Calculated properties

Formula & Space group & Theory & Result \\
\hline
Ba4CeO12Pd3 & #12 & r²SCAN & NN Pd–O separation 1.97 Å; NN Ce–O separation 2.19 Å; NN Ba–O separation 2.77 Å \\
rhombohedral V$_6$CN$_3$ & R3, no. 146 & r²SCAN & NN V–N separation 1.96 Å; NN V–C separation 1.98 Å \\
cubic Ca$_2$ZnGa & Fm$\bar{3}$m, no. 225 & r²SCAN & NN Ca–Ga separation 3.16 Å; NN Ca–Zn separation 3.16 Å \\
tetragonal Nb$_8$Rh & I4/mmm, no. 139 & r²SCAN & NN Nb–Rh separation 2.80 Å; smallest niobium–niobium separation d$_{min}$ 2.81 Å \\
rhombohedral Na$_4$NiCr$_3$Se$_8$ & R$\bar{3}$m, no. 166 & r²SCAN & NN Ni–Se separation 2.52 Å; NN Cr–Se separation 2.55 Å; NN Na–Se separation 2.94 Å \\
cubic ZrCu$_4$Ga & F$\bar{4}$3m, no. 216 & r²SCAN & smallest copper–copper separation d$_{min}$ 2.44 Å; NN Cu–Ga separation 2.86 Å; NN Zr–Cu separation 2.86 Å \\
Y2PtAu & Pmc21 & r²SCAN & NN Y–Pt separation 2.89 Å; NN Pt–Au separation 2.93 Å; NN Y–Au separation 2.96 Å \\
monoclinic C$_5$H$_5$Br$_3$GaN & P2$_1$/c, no. 14 & r2SCAN+rVV10 & NN H–C separation 1.08 Å; NN N–C separation 1.34 Å; NN N–Ga separation 1.98 Å; NN Ga–Br separation 2.31 Å \\
monoclinic Rb$_3$Dy$_2$HoS$_6$ & C2/m, no. 12 & r2SCAN+rVV10 & NN Ho–S separation 2.75 Å; NN Dy–S separation 2.76 Å; NN Rb–S separation 3.29 Å \\
trigonal Y$_3$SbS$_2$ & P$\bar{3}$m1, no. 164 & r²SCAN & NN Y–S separation 2.81 Å; NN Y–Sb separation 3.02 Å \\
monoclinic CsTeSe$_3$ & P2$_1$/c, no. 14 & r2SCAN+rVV10 & smallest selenium–selenium separation d$_{min}$ 2.37 Å; NN Te–Se separation 2.63 Å; NN Cs–Se separation 3.62 Å \\
monoclinic Pr$_2$Sm$_3$NpN$_6$ & C2/m, no. 12 & r²SCAN & NN Np–N separation 2.43 Å; NN Sm–N separation 2.50 Å; NN Pr–N separation 2.58 Å \\